Simulation summary

HSE06 run on m-HfO₂, Tc-on-Hf substitution, charge 0, spin 3/2, about C1 symmetry, nucleus: Hf with 7 O at 2.05 to 2.27 Å, 3.35 Å from the atom with the most spin (remark: hardly checked against measurements for such a metal; the isotropic part lacks core polarization) finished: isotropic ¹⁷⁷Hf hyperfine coupling a = 6.50 MHz, axial ¹⁷⁷Hf hyperfine coupling b (A∥ = a + 2b) = 0.36 MHz